{"formula": "MnCo5Ga2", "sg": "No. 139", "xc": "PET-OMat-S (machine-learned potential)", "c44 [GPa]": 114.5, "ν_H": 0.303, "polycrystalline P-wave velocity [km/s]": 5.460, "transverse wave speed c_T in a polycrystalline solid [km/s]": 2.904, "θ_D^el [K]": 425.0}
{"formula": "InAl4Sb5", "sg": "I-4", "xc": "PET-OMat-S (machine-learned potential)", "c44 [GPa]": 33.45, "ν_H": 0.264, "theoretical Vickers hardness (H_v, empirical model) [GPa]": 3.869, "polycrystalline P-wave velocity [km/s]": 4.259, "transverse wave speed c_T in a polycrystalline solid [km/s]": 2.412, "θ_D^el [K]": 253.3}
{"formula": "BaPtGa2", "sg": "No. 166", "xc": "SevenNet-l3i5 (machine-learned potential)", "c44 [GPa]": 14.89, "ν_H": 0.372, "polycrystalline P-wave velocity [km/s]": 3.266, "transverse wave speed c_T in a polycrystalline solid [km/s]": 1.474, "θ_D^el [K]": 170.1}
{"formula": "3R-WSe2", "xc": "rev-vdW-DF2", "c44 [GPa]": 15.68, "ν_H": 0.212}